* La3Ir2Zn4 intermetallic (C2/m): r²SCAN Im ε_inter at ħω = 3 eV 14, Im ε_inter at ħω = 5 eV 5.9
* CSbSc2 (P6_3/mmc): r²SCAN C11 194 GPa, C12 67.8 GPa, C13 58.1 GPa, C33 199 GPa, C44 57.7 GPa
* RbMgPO4 (Pnma): r2SCAN shifted to the HSE06 gap refractive index in the long-wavelength limit 1.50, electronic contribution to the dielectric constant 2.26, real part of the complex refractive index at 589 nm 1.51, long-wavelength birefringence 0.006, birefringence value (Δn) at λ = 589 nm 0.006, Abbe value 76
* RhPt2Sn4 intermetallic (R-3m): r²SCAN G-modulus 43.6 GPa, modulus of elasticity in tension 117 GPa, negative ratio of transverse to axial strain 0.35, ρ 11 g/cm^3, bulk modulus −V(∂P/∂V) 126 GPa, A_U 0.47